crystal  space group  case  functional  calculated energy of the lowest unoccupied state relative to the highest occupied state [eV]
ordered MoSe1.5Te0.5  Pmm2, No. 25  V_Se^{0} center (site 3 of 3), 24 atoms per supercell  LDA  0.079
Ge7Si5  P3m1, No. 156  V_Ge^{0} center (site 5 of 7), 48 atoms per supercell  GFN1-xTB (tight binding)  0.000
ordered Hg0.5Zn0.5Se0.5Te0.5  R3m, No. 160  -  LAK  0.000
Cu2InGaSe4  I-4  Mg substituting for Cu (site 1 of 2), 1 in 8  LDA  0.000